r2SCAN on r2SCAN+rVV10 geometries gives a surface Mo atom (bonded to 10 Mo, and to 2 C of the adsorbate; level with the adsorbate-free surface's top heavy atom; one of 2 alike) beside intact adsorbed Mo(C6H6)2 on bare Mo(110) (coverage 0.89 per nm²) (remark: partly dissociated, with a bond stretched by over 18%) a Bader effective charge of molybdenum in the ground state of 0.35 e, a final-state partial charge on Mo from Bader analysis, including the charge of the core hole of -0.13 e and a spread of the Mo 3d5/2 initial-state shifts across like atoms (highest minus lowest) of 0.11 eV.
r²SCAN predicts that interstitial Mo in amorphous SrTiO3 (defect charge +4, energetically preferred site of each cell, arithmetic mean over cells) (remark: a learned potential made the glass) has a q_Bader(Mo) of 2.27 e and a total spin magnetic moment of 2 μ_B.
r2SCAN on r2SCAN+rVV10 geometries predicts that a Mo atom (in F5Mo; bonded to 5 F, and to O of the surface) of reacted MoF6 (split into F5Mo (on O) and F (on Hf)) on amino-functionalized (001) facet of monoclinic-phase HfO2, carrying 3.8 NH2 bridges and 3.8 OH bridges per nm² (coverage 0.95 × 10¹⁴ cm⁻²) (remark: the surface is metastable, as it has a lower form; other products may be lower; less sure, as electrons probably drifted into a level that the hole pulls down) has a final-state partial charge on Mo from Bader analysis, including the charge of the core hole of 2.78 e and a Bader electrons gained by the adsorbate upon core-hole creation (overestimates the charge transfer) of 0.70.
r2SCAN on r2SCAN+rVV10 geometries predicts that a Mo atom (in ClMoO2; bonded to 2 O and Cl, and to Co of the surface) of the adsorbed product of the step MoO2Cl2 → MoO2Cl* + Cl* on bare Co(0001) (coverage 1.19 per nm²) (remark: the product may have lower forms) has a Bader effective charge of molybdenum in the ground state of 1.78 e, a final-state partial charge on Mo from Bader analysis, including the charge of the core hole of 1.33 e, a ground-state spin moment on the molybdenum atom of -0.30 μ_B, a μ_spin(Mo) with the core hole of 0.57 μ_B and a Bader electrons gained by the adsorbate upon core-hole creation (overestimates the charge transfer) of 1.23.
r2SCAN on r2SCAN+rVV10 geometries gives a Mo atom (in F5Mo; bonded to 5 F, and to O of the surface) of reacted MoF6 (split into F5Mo (on O and Sn) and F (on Sn)) on SnO2(110) (rutile, clean surface) (coverage 0.78 × 10¹⁴ cm⁻²) (remark: other products may be lower; less sure, as electrons probably drifted into a level that the hole pulls down) a final-state partial charge on Mo from Bader analysis, including the charge of the core hole of 2.74 e and a Bader electrons gained by the adsorbate upon core-hole creation (overestimates the charge transfer) of 0.87.
r²SCAN predicts that an interstitial Mo atom in Ta4N3 [I4/mmm] (vacancy-ordered rock-salt structure) has a Mo Bader charge of -0.21 e, a μ(Mo) of 0 μ_B, an Ω_rel of 19.1 Å3, a closest Mo-N contact of 2.30 Å and a closest Mo-Ta contact of 2.36 Å.
r²SCAN predicts that a Mo atom (bonded to 1 Si at 2.50 Å and 12 Mo at 2.68 to 3.14 Å; bonded to the added Si; 2.3 Å into the electrode from the electrode's outer plane) at Si on Mo's site (0.3 Å into the electrode from the electrode's outer plane) in a stack of amorphous Al2O3 between Mo(110) electrodes with 6.2 more O per nm² (remark: one small model of the interface; the stack has a lower, rebuilt form) has a Bader atomic charge QB(Mo) in the electronic ground state of 0.01 e.
r²SCAN gives Mo on Rh's site in RhSi [Pnma] a Mo Bader charge of 0.38 e, a μ(Mo) of 0.69 μ_B, an Ω_rel of 3.6 Å3, a closest Mo-Si contact of 2.47 Å and a closest Mo-Rh contact of 2.84 Å.